We ran DFT (r2SCAN) on amorphous aluminum lanthanum oxynitride (Al0.79La0.21O1.091N0.273) (remark: a learned potential made the glass) and found that its static relative permittivity ε_r is 13.0.
We ran DFT (r2SCAN) on amorphous Hf68Lu32 oxide (remark: a learned potential made the glass) and found that its static relative permittivity ε_r is 17.8.